Simulation summary

Task: estimate the r2SCAN result for ZrNbAs [Pnma].
Answer: bulk elastic modulus 166 GPa